Calculated properties

ωB97M-V/SMD//B3LYP-D4 with no outer waters gives the [Zr(C$_{3}$H$_{4}$O$_{3}$)(H$_{2}$O)$_{6}$]2+ cation in aqueous media (square antiprismatic, singlet, ligand bound by 1 alcohol O and 1 carboxyl O; ligand, in any protonation state: L-lactate) an intrinsic atomic orbital (IAO) charge of the Zr atom of 1.79 e, an intrinsic atomic orbital charge on the L-lactate ligand of -1.02 e, an average net charge per water ligand from IAO population analysis of 0.21 e and a max q$_{IAO}$(H) of 0.448 e.
harmonic transition-state theory on r2SCAN+rVV10//rev-vdW-DF2 predicts that the reaction Co(acac)2* → Co(acac)* + acac* on Co/Si-terminated CoSi(100) precovered with 14.1 Si per nm² (1.56 nm² cell, acac: acetylacetonate) (remark: the same calculation in rev-vdW-DF2 missed its lab check on clean surfaces' barriers; the surface itself rearranges; an adsorbed state may be short-lived; the energy of spin polarization is rev-vdW-DF2's; DFT didn't follow the whole path; the slab's lower magnetic state isn't used; may be too fast, as any rise to the separated fragments isn't counted; may be off by tenths of an eV, from the treatment of spin; may be bound too weakly, as this method favours another spin) has a base-10 logarithm of the forward reaction rate constant in s⁻¹ at 200 °C of 2.4, a base-10 logarithm of the forward reaction rate constant in s⁻¹ at 300 °C of 4.4 and a base-10 logarithm of the forward reaction rate constant in s⁻¹ at 400 °C of 5.7.